Task: estimate the rSCAN result for tetragonal Ta-W-Co compound TaWCo6 (P4/mmm, no. 123) (+1.6% biaxial strain in the (001) plane).
Answer: density of states within about 0.2 eV of the Fermi level 0.866 states/eV per atom

Q: What does PBE give for hexagonal Ni2In (P63/mmc, no. 194) (remark: doubtful)?
A: The density of states within about 0.2 eV of the Fermi level is 0.662 states/eV per atom.

Task: estimate the LDA (VWN) result for Mo.
Answer: density of states within about 0.2 eV of the Fermi level 0.632 states/eV per atom and mean Fermi velocity 7.848 10⁵ m/s

Task: estimate the PBEsol result for orthorhombic W-Mo compound W2Mo (Fmmm, no. 69) (+1.5% uniaxial strain along [010], other dimensions held).
Answer: density of states within about 0.2 eV of the Fermi level 0.503 states/eV per atom, mean Fermi velocity 7.565 10⁵ m/s, energy relative to the unstrained cell 5.360 meV/atom and uniaxial stress, positive in tension 7.501 GPa